Compound; Space group; Method; Result
monoclinic CsLiZnS2; C2/c; PBEsol; average electron effective mass 0.28 m₀
tetragonal NbRh2Zn; I4/mmm; r2SCAN; electrical resistivity at 300 K 14.3 uOhm cm